formula & symmetry & method & high-frequency dielectric constant & optical refractive index & birefringence δ & normal-incidence reflectivity from ε$_∞$ & electronic part of the polarisability (α$_{el}$) [Å³ per formula unit] \\
\hline
BiRuS & P2$_1$/c, no. 14 & hybrid DFT (HSE06) & 20.8 & 4.56 & 0.198 & 0.410 & 12.3 \\